Crystal	Space group	Theory	Wavenumber ν̃ of the most intense IR line [cm⁻¹]	Infrared intensity I$_{IR}$ of the strongest IR-active phonon [km/mol]	sum of IR intensities [km/mol]	max. polar LO freq. [cm⁻¹]
KMnO4 (potassium manganese oxide)	Pnma	r2SCAN	962	484	1519	1033
chalcopyrite MgSnP$_{2}$	-	r2SCAN	344	770	1583	388
Ba$_{3}$CaSb$_{2}$O$_{9}$	P-3m1, trigonal	r2SCAN	250	2434	11571	762
BiInS	C2/m, monoclinic	r²SCAN+rVV10 and r²SCAN	223	413	961	273
HgCrO$_{4}$	Cmcm, orthorhombic	r2SCAN	785	2090	4775	994
DyCrO$_{4}$	I4$_{1}$22, tetragonal	r²SCAN+U and HSE06	763	2192	5736	948
Sr$_{3}$BiN	P6$_{3}$/mmc, hexagonal	r²SCAN+rVV10 and r²SCAN	395	2329	4382	451
CsLuS2	P63/mmc	r²SCAN+rVV10 and r²SCAN	180	1028	1352	297
Sr$_{2}$P$_{7}$I	P2$_{1}$3, cubic	r²SCAN+rVV10 and r²SCAN	131	236	1041	465
CaFe2(P2O7)2	P-1	r²SCAN+U and HSE06	1169	3295	19999	1295
Sr$_{2}$TaVO$_{6}$	I4/m, tetragonal	r²SCAN+U and HSE06	572	3280	12606	779
Na$_{3}$VOS$_{3}$	Cmc2$_{1}$, orthorhombic	r2SCAN	888	534	2332	917